Simulation summary

When RbIO₃ in R3m, no. 160 is calculated with the RPA on formation and cohesion (on PBEsol's orbitals), the RPA formation energy is -1.00 eV/atom and the RPA cohesive energy is 2.80 eV/atom.

When TiBe3 in R-3m is calculated with DFT-PBE, the maximum atomic magnetic moment μ_max is 0.63 μB, the saturation magnetization is 0.21 T, the spin polarization ratio at the Fermi energy (absolute value) is 26 % and the magnetic energy difference ΔE = E_other − E_FM (lowest-energy other order) is 25 meV per magnetic atom.

When the cesium thallium mercury chloride CsTl₂HgCl₅ in I4/mcm, no. 140 is calculated with DFT-PBE, the computed direct band gap is 2.16 eV.

We ran G₀W₀@r2SCAN on AlF3·3H2O in Pc and found that its computed minimum direct band gap (G0W0+SOC) is 11.40 eV and its computed ΔE_g (direct minus fundamental, SOC-corrected G0W0) is 0.03 eV.

We ran AFQMC on the volume (against r2SCAN) on ordered Cd₀.₅Zn₀.₅Te in P-4m2, no. 115 and found that its relative change in cell volume on going from DFT to auxiliary-field QMC is -1.8 %.

We ran DFT (r2SCAN) on the yttrium copper silver antimonide Y₂CuAgSb₄ in I-42m, no. 121 (spin-restricted) and found that its mass density is 7.09 g/cm3, its cohesive energy E_c is 3.74 eV/atom and its density of states at the Fermi level is 0.265 per eV per atom.

When Li₃Br₂Cl in P-3m1, no. 164 is calculated with DFT (r2SCAN), the bulk modulus B is 30 GPa.

When the chromium protactinium fluoride CrPaF₇ in Imma, no. 74 is calculated with r2SCAN+U, the mass density is 4.19 g/cm3, the E_compound − E_competing phases is 96 meV per atom and the density of states at the Fermi level is 0.53 per eV per atom.